Simulation summary

r2SCAN+rVV10//rev-vdW-DF2 gives C2H5* → C2H4* + H* on Mo(110) (remark: the same calculation in rev-vdW-DF2 missed its lab check) a forward activation barrier from the adsorbed reactant of 0.33 eV.

ωB97M-V/C-PCM//B3LYP-D4 with no outer waters and a literature proton hydration energy gives the aqueous half-reaction [Cu(C2H3N3)2(H2O)3]²⁺ + e⁻ ⇌ [Cu(C2H3N3)2]⁺ + 3 H2O (ligand, in any protonation state: 1,2,4-triazole) (remark: the same calculation in ωB97M-V/SMD missed its lab check) a standard electrode potential vs SHE of 1.05 V.

RPBE//rev-vdW-DF2 gives CCHCHCH(C)O on Ir(211) (remark: the same calculation in rev-vdW-DF2 missed its lab check) an E_f [CH4(g)/H2O(g)/H2(g) reference] of 7.13 eV.

r2SCAN+rVV10 predicts that polar orthorhombic Hf0.5Zr0.5O2 (space group 29) with cation-site Mg at 3.12% and compensating O vacancies on 1.56% of the O sublattice ((001) layer under equibiaxial strain of -2%, one Zr16Hf15MgO63 special quasi-random cell, domain-wall-free switching through Pbcm with oxygen displaced across the cation layers) has a volume per cation site at the transition state of 32.43 Å³ and a calculated band gap (at the transition state) of 3.9 eV.

PBE0-D3(BJ)//ωB97X-D3(BJ) predicts that the gas-phase ion-pair formation e⁻ + MgCl(NHtBu) → MgCl⁻ + NHtBu⁺ (rearranged) + e⁻ (remark: not checked against measurements) has a reaction threshold energy from thermochemistry at 0 K of 6.53 eV.

HSE06 on r2SCAN+rVV10 geometries gives a free-standing α-Al2O3(0001) slab (corundum, R-3c) with 5 cation layers (orientation given in the axes of a 4.8 × 4.8 × 13.0 Å cell, both faces clean) (remark: not checked against measurements) a surface energy σ (mean of both faces) of 1.7 J/m2, an energy relative to the bulk α (corundum, R-3c) phase of 425.3 meV per cation and an unsigned vacuum potential jump ΔV_vac between opposite faces of 0.01 eV.

r2SCAN+rVV10 gives yttrium-doped tetragonal HfO2 (space group P42/nmc) with Y on 6.25% of its cation sites and compensating vacancies on 1.56% of its O sites (+3% biaxial strain relative to the polar phase's (111) plane, lowest-energy orientation for this phase, one Hf30Y2O63 SQS cell) (remark: this method missed its lab check; the tetragonal cell is distorted, and is tetragonal only on average) a tr(ε^S)/3 (static, relative) of 27.7, a strain-clamped static relative permittivity normal to the film, c axis at about 55° to the normal of 22.6, a lowest principal clamped static permittivity ε^S of 19.1, an intermediate principal clamped static permittivity ε^S of 27.3 and a highest principal static k value at fixed strain of 36.6.

DFT (PBEsol) predicts that rock salt AlN with O on 12.5% of the anion sites and compensating vacancies on 4.17% of the cation sites (stress-free, Al46N42O6 cell) (remark: the same calculation in r2SCAN+rVV10 missed its lab check) has a total energy relative to the wurtzite structure of 177.0 meV per formula unit.

transition-state theory on rev-vdW-DF2//r2SCAN+rVV10 predicts that MoCl5 adsorbed on a full inhibitor layer of ethanol (bound by EtOH → C2H5O* + ½ H2; 5.7 per nm²), less one molecule per cell, on clean Ru(0001) surface (1.57 nm² supercell) (remark: not checked against measurements; the inhibitors move aside, over an unknown barrier; with estimated vibrations) has an Arrhenius activation energy for molecular desorption (400 °C) of 4.07 eV, a log10 of the rate coefficient for molecular desorption in s⁻¹ at 250 °C of -20.6, a log10 of the rate coefficient for molecular desorption in s⁻¹ at 400 °C of -11.9 and a log10 of the rate coefficient for molecular desorption in s⁻¹ at 550 °C of -6.3.

rev-vdW-DF2 predicts that the Cl_Ni defect 0.2 Å beneath the Al/Ni-terminated (110) surface of NiAl (Cl shifts off the site during geometry optimization) has a vertical position of Cl above the clean surface's outermost atoms of 1.58 Å, a Cl displacement from the ideal lattice site of 2.36 Å, a nearest Cl–Al separation of 2.29 Å, a nearest Cl–Ni separation of 2.38 Å, an atoms-in-molecules (AIM) charge of chlorine of -0.74 e and a greatest distance moved by a host atom of 0.12 Å.

ωB97M-V/SMD//B3LYP-D4 gives HF attack on an AlF2(H2O)-OAl(OH)2(H2O) cluster representing Al2O3 with Al–O bond rupture in aqueous medium (3 extra explicit H2O, [etchant] = 1 M, incoming ligand coordinates to the metal first) (remark: this method missed its lab check; the metal has fewer neighbors than in many solids, so may react far more easily than its film; the metal may hold too few waters; ωB97M-V's barriers on metals are below measured ones; forms with a further bridge, which can be much lower, were left out) an effective activation Gibbs energy at 25 °C (maximum rise above the lowest preceding minimum, reactants included) of 26.6 kJ mol⁻¹ and a log10 k (Eyring, per bond, k in s⁻¹, 25 °C, 1 M etchant) of 8.1.

HSE06 on r2SCAN geometries predicts that an O atom (bonded to 4 In and 1 Ga at 1.93 to 2.56 Å) in amorphous indium-gallium oxide (2:1 In:Ga) (pristine, quenched model 2) (remark: such values missed their lab check; a learned potential made the glass; the sign means little, as η is near 1) has a ¹⁷O QCC (C_Q) of 0.72 MHz.

r2SCAN meta-GGA gives an O atom (bonded to 3 In; 3.27 Å from the defect) at interstitial H (charge -1; as a hydroxyl; nearest metals In at 2.7 Å, In at 2.7 Å, In at 2.7 Å, Ga at 2.8 Å and In at 3.2 Å) in amorphous indium-gallium oxide (3:1 In:Ga) (remark: such values missed their lab check; a learned potential made the glass; metals trap two of the electrons, and in HSE06 such forms are almost never as stable as charge +1; includes a lasting rearrangement of the glass) a ¹⁷O QCC (C_Q) of -2.17 MHz and an EFG tensor asymmetry of 0.80.

r2SCAN meta-GGA gives a Zn atom (with a share of the trapped electrons; neighbours O at 1.98, 2.04 and 2.19 Å; nearest metal Ga at 2.37 Å; 2.45 Å from the defect) at interstitial H (charge -1; as a hydroxyl; nearest metals Ga at 2.3 Å, Zn at 2.5 Å, Ga at 2.8 Å, Zn at 2.8 Å and Ga at 2.9 Å) in amorphous oxide with a metal composition of In:Ga:Zn = 1:3:2 (remark: a learned potential made the glass; metals trap two of the electrons, and in HSE06 such forms are almost never as stable as charge +1) an additional s electron count in the atom's sphere compared with its defect-free value of 0.08.

DFT-LDA predicts that wurtzite GaN containing 4.17 at.% lanthanum relative to total cations (zero pressure, one Ga46La2N48 SQS) (remark: not checked against measurements) has a longitudinal sound velocity v33^D of 7.74 km/s.

ωB97M-V//ωB97X-D3(BJ) predicts that dissociative electron ionisation of isolated Ni(CO)2(NH3) (products: Ni(CO)(NH3), CO⁺, 2 e⁻) (remark: not checked against measurements) has a reaction threshold energy from thermochemistry at 0 K of 15.20 eV.

HSE06 hybrid DFT predicts that an O vacancy near the interface of monoclinic HfO2(001) on amorphous SiO2 (d = 6.2 Å from interface 1 into a-SiO2, local coordination 2 × Si) (remark: one site in one model; includes a wider rearrangement of the stack; not converged with the cell's size; this method missed its lab check) has an Et − EV (+2/0, m-HfO2) of 3.73 eV, a (+2/0) defect level below EC of monoclinic HfO2 of 1.96 eV, a (+2/0) charge transition level above the VBM of amorphous SiO2 of 4.28 eV and a conduction band minimum of amorphous SiO2 minus the (+2/0) charge transition level of 3.19 eV.

PBE0-D3(BJ)//ωB97X-D3(BJ) predicts that the gas-phase dissociative ionization e⁻ + Mo(NtBu)2(OH) → Mo(NtBu)2⁺ + OH + 2 e⁻ (remark: not checked against measurements) has a reaction threshold energy from thermochemistry at 0 K of 10.86 eV.

r2SCAN+rVV10 predicts that wurtzite Al0.67Sc0.33N containing 8.33 at.% yttrium relative to total cations ((0001) film, equibiaxial strain +3%, one SQS realization, cell contents Al28Sc16Y4N48) has a (Z*11 + Z*22)/2 of Al, mean, with axis 3 along c of 2.68 e, an average Born effective charge of Al along the c axis of 2.86 e, a (Z*11 + Z*22)/2 of Sc, mean, with axis 3 along c of 2.98 e, an average Born effective charge of Sc along the c axis of 3.40 e, a (Z*11 + Z*22)/2 of Y, mean, with axis 3 along c of 3.17 e and an average Born effective charge of Y along the c axis of 3.50 e.

ωB97M-V/C-PCM//B3LYP-D4 gives the aqueous reaction of [B(OH)2F-F]⁻ with OH⁻ that breaks the B–F bond (explicit solvation by 3 extra waters, 1 molar etchant, dissociative channel) (remark: this method missed its lab check; continuum solvation is poor at so high a charge) an effective activation Gibbs energy at 25 °C (maximum rise above the lowest preceding minimum, reactants included) of 72.8 kJ mol⁻¹ and a log10 k (Eyring, per bond, k in s⁻¹, 25 °C, 1 M etchant) of 0.0.

RPBE + transition-state theory with r2SCAN vibrations predicts that Pt vacancy in Pt2Al3 (space group P-3m1) (remark: the same calculation in r2SCAN missed its lab check on diffusion in compounds) has a log₁₀(Dd / cm² s⁻¹) of the defect itself at 300 °C, perpendicular to the c axis of -22.6.

ωB97M-V//ωB97X-D3(BJ) predicts that gaseous SiF2(NEtMe) (name: (ethylmethylamido)difluorosilicon) has a silicon 3p content of the orbital containing the added electron in the relaxed negative ion of 39 %, a silicon 3s content of the orbital containing the added electron in the relaxed negative ion of 35 %, a fluorine 2p content of the orbital containing the added electron in the relaxed negative ion of 11 %, a nitrogen 2p content of the orbital containing the added electron in the relaxed negative ion of 4 % and an RMS orbital radius of the additional electron in the relaxed negative ion of 1.7 Å.

HSE06 hybrid DFT gives the (Mg_Si + N_O) complex in α-quartz silica (charge +1, spin 1, about C1 symmetry, nucleus: Si with 3 O at 1.59 to 1.60 Å and 1 N at 1.93 Å, 1.93 Å from the atom with the most spin) (remark: the isotropic part lacks core polarization) a ²⁹Si isotropic hf coupling (Axx + Ayy + Azz)/3 of -19.3 MHz and an anisotropic ²⁹Si hyperfine constant b (A∥ = a + 2b) of -2.74 MHz.

r2SCAN meta-GGA predicts that substitutional Al_Hf in the TaN(001)-electrode/a-HfO2/TaN(001)-electrode stack (distance to the outermost electrode plane 2.4 Å, interface 1, neighbours: 1 N, 6 O, sheet density 8.0×10¹³ cm⁻²) (remark: one site in one model; includes another atom's leaving its site) has a change in the electrode's Bader electron count caused by the defect of 1.20, an Al–O bond length, the shortest bond of the Al atom of 1.76 Å and a charge state of the Al atom by Bader charge partitioning of 2.55 e.